Computed values

We ran r2SCAN on an In atom (with a share of the trapped electrons; neighbours O at 2.10, 2.19 and 2.23 Å; nearest metal Zn at 2.65 Å; 2.6 Å from the defect) at interstitial H (charge -1; as a hydroxyl; nearest metals Ga at 2.4 Å, In at 2.6 Å, In at 2.6 Å, Zn at 3.0 Å and Ga at 3.2 Å) in a-InGaZnO4 obtained at a quenching rate of 270 K ps⁻¹ (remark: a learned potential made the glass; it may ionize in a larger cell; metals trap two of the electrons, and in HSE06 such forms are almost never as stable as charge +1; includes a lasting rearrangement of the glass) and found that its gain of s electrons in the atom's sphere (relative to the same atom without the defect) is 0.22.